When NaAgCd$_4$Ga$_2$Se$_8$ (Pm) is calculated with LAK (remark: doubtful: it includes the strain energy of another functional's geometry), the energy of mixing from AgCd2GaSe4 and NaCd2GaSe4 in the Pmn21 structure is 0.392 meV/atom.